Calculated properties

| compound | case | method | remark | VBO vs. wurtzite phase, anion-site alignment [eV] | conduction-band offset relative to the wurtzite phase, aligned at the anions [eV] |
|---|---|---|---|---|---|
| cubic (zinc blende) Al0.67Sc0.33N with 2.08% cation substitution by Ti and 2.08% anion substitution by C | stress-free, one quasi-random Al31Sc16TiCN47 cell | HSE06 on r²SCAN+rVV10 geometries | not checked against measurements | -0.07 | -0.62 |
| Zr-doped rocksalt GaN with Zr on 18.8% of cation sites and charge-compensating cation vacancies on 6.25% | stress-free, one quasi-random Ga36Zr9N48 cell | HSE06 on r²SCAN+rVV10 geometries | not checked against measurements | -0.29 | -0.07 |
| NaCl-type Al0.67Sc0.33N with Lu substituting 4.17% of the cations | stress-free, one quasi-random Al30Sc16Lu2N48 cell | HSE06 on r²SCAN+rVV10 geometries | not checked against measurements | 1.21 | -1.07 |
| halite-structured GaN with a cation-site Zn occupancy of 6.25% and compensating nitrogen vacancies making up 2.08% of the N sublattice | stress-free, one quasi-random Ga45Zn3N47 cell | HSE06 on r²SCAN+rVV10 geometries | not checked against measurements | 0.19 | -0.08 |
| planar-constrained hexagonal h-Al0.67Sc0.33N with 2.08% of the cations replaced by Y | stress-free, one quasi-random Al31Sc16YN48 cell | HSE06 on r²SCAN+rVV10 geometries | not checked against measurements | 1.29 | -0.68 |
| ZB GaN containing 25% indium (cation basis) | stress-free, one quasi-random Ga36In12N48 cell | HSE06 on r²SCAN+rVV10 geometries | not checked against measurements | 0.01 | -0.18 |
| zb-GaN with 12.5% of the cations replaced by Be and 4.17% of the N sites left vacant for charge compensation | stress-free, one quasi-random Ga42Be6N46 cell | HSE06 on r²SCAN+rVV10 geometries | not checked against measurements | -0.11 | -0.17 |
| rock salt-type Al0.67Sc0.33N:Zn,Ti (4.17% Zn, 4.17% Ti, relative to all cations) | stress-free, one quasi-random Al28Sc16Ti2Zn2N48 cell | HSE06 on r²SCAN+rVV10 geometries | not checked against measurements | 0.84 | -0.55 |
| zinc blende GaN with Mg on 12.5% of the cation sites and compensating vacancies on 4.17% of the N sites | stress-free, one quasi-random Ga42Mg6N46 cell | HSE06 on r²SCAN+rVV10 geometries | not checked against measurements | -0.08 | 0.21 |
| NaCl-type Al0.83Sc0.17N with Gd substituting 8.33% of the cations | stress-free, one quasi-random Al36Sc8Gd4N48 cell | HSE06 on r²SCAN+rVV10 geometries | not checked against measurements; 4f levels left out | 1.08 | -0.92 |
| NaCl-type AlN with In substituting 4.17% of the cations | stress-free, one quasi-random Al46In2N48 cell | HSE06 on r²SCAN+rVV10 geometries | not checked against measurements | 0.81 | 1.41 |
| layered hexagonal GaN co-doped with 16.7 cat% Be and 16.7 cat% Sn, held flat | stress-free, one quasi-random Ga32Be8Sn8N48 cell | HSE06 on r²SCAN+rVV10 geometries | not checked against measurements | 0.74 | -0.01 |
| layered hexagonal AlN with Hf donors on 6.25% of the cation sublattice and compensating metal-site vacancies on 2.08% of it, flat layers imposed | stress-free, one quasi-random Al44Hf3N48 cell | HSE06 on r²SCAN+rVV10 geometries | not checked against measurements | -0.03 | 0.26 |
| zinc blende AlN with B on 6.25% of the cation sites | stress-free, one quasi-random Al45B3N48 cell | HSE06 on r²SCAN+rVV10 geometries | not checked against measurements | -0.15 | -1.36 |
| scandium-doped bulk AlN in the graphite-like hexagonal phase (sheets held planar, 41.7% total doping on a cation basis, alternating doped and undoped sheets) | stress-free, Al28Sc20N48 cell | HSE06 on r²SCAN+rVV10 geometries | not checked against measurements | 1.36 | -0.01 |
| (Hf, C)-codoped AlN in the layered hexagonal structure (buckling fixed at zero, 8.33% cation and 8.33% anion substitution, respectively) | stress-free, one quasi-random Al44Hf4C4N44 cell | HSE06 on r²SCAN+rVV10 geometries | not checked against measurements | 0.73 | 0.28 |
| NaCl-type AlN with Sc substituting 50% of the cations | stress-free, one quasi-random Al24Sc24N48 cell | HSE06 on r²SCAN+rVV10 geometries | not checked against measurements | 1.25 | -1.15 |
| layered hexagonal GaN co-doped with 25 cat% Zn and 25 cat% Hf, held flat | stress-free, one quasi-random Ga24Zn12Hf12N48 cell | HSE06 on r²SCAN+rVV10 geometries | not checked against measurements | 0.40 | 0.04 |
| rock salt-type GaN:Ca,Ta (8.33% Ca, 4.17% Ta, relative to all cations) | stress-free, one quasi-random Ga42Ca4Ta2N48 cell | HSE06 on r²SCAN+rVV10 geometries | not checked against measurements | -0.09 | -0.66 |
| ZB Zn0.67Mg0.33O containing titanium dopants on 2.08% of cation sites and compensating cation vacancies at a site fraction of 2.08% | stress-free, one quasi-random Zn30Mg16TiO48 cell | HSE06 on r²SCAN+rVV10 geometries | not checked against measurements | 0.03 | -0.15 |
| layered hexagonal (held flat) AlN with La on 8.33% of the cation sites, with the dopants confined to every second basal plane | stress-free, Al44La4N48 cell | HSE06 on r²SCAN+rVV10 geometries | not checked against measurements | 0.44 | -0.53 |
| ZB Ga0.75Sc0.25N containing 8.33% boron (cation basis) | stress-free, one quasi-random Ga32Sc12B4N48 cell | HSE06 on r²SCAN+rVV10 geometries | not checked against measurements | -0.12 | -0.20 |
| rock salt-type GaN:Mg,Ti (4.17% Mg, 4.17% Ti, relative to all cations) | stress-free, one quasi-random Ga44Mg2Ti2N48 cell | HSE06 on r²SCAN+rVV10 geometries | not checked against measurements | 0.20 | -1.04 |
| zinc blende GaN with Ca on 25% of the cation sites and Zr on 25% of the cation sites | stress-free, one quasi-random Ga24Ca12Zr12N48 cell | HSE06 on r²SCAN+rVV10 geometries | not checked against measurements | -0.05 | -0.30 |
| ZB ZnO containing 50% cadmium (cation basis) | stress-free, one quasi-random Zn24Cd24O48 cell | HSE06 on r²SCAN+rVV10 geometries | not checked against measurements | -0.01 | -0.11 |
| planar-constrained hexagonal h-AlN with 20.8% of the cations replaced by Sc | stress-free, one quasi-random Al38Sc10N48 cell | HSE06 on r²SCAN+rVV10 geometries | not checked against measurements | 1.36 | -0.33 |
| NaCl-type AlN with Sc substituting 37.5% of the cations | stress-free, one quasi-random Al30Sc18N48 cell | HSE06 on r²SCAN+rVV10 geometries | not checked against measurements | 1.16 | -1.06 |
| layered hexagonal (held flat) AlN with compensating vacancies on 2.08% of the cation sites and compensating vacancies on 2.08% of the N sites | stress-free, Al47N47 cell | HSE06 on r²SCAN+rVV10 geometries | not checked against measurements | -0.02 | 0.20 |
| rock salt-type AlN:Ca,Si (8.33% Ca, 8.33% Si, relative to all cations) | stress-free, one quasi-random Al40Ca4Si4N48 cell | HSE06 on r²SCAN+rVV10 geometries | not checked against measurements | 0.20 | 0.84 |
| NaCl-type Ga0.75Sc0.25N with Lu substituting 2.08% of the cations | stress-free, one quasi-random Ga35Sc12LuN48 cell | HSE06 on r²SCAN+rVV10 geometries | not checked against measurements | 0.60 | -0.40 |
| layered hexagonal GaN co-doped with 4.17 cat% Zn and 4.17 cat% Si, held flat | stress-free, one quasi-random Ga44Zn2Si2N48 cell | HSE06 on r²SCAN+rVV10 geometries | not checked against measurements | 0.36 | -0.05 |
| cubic (zinc blende) Al0.75Sc0.25N with 8.33% cation substitution by Hf and 8.33% anion substitution by C | stress-free, one quasi-random Al32Sc12Hf4C4N44 cell | HSE06 on r²SCAN+rVV10 geometries | not checked against measurements | -0.15 | -0.79 |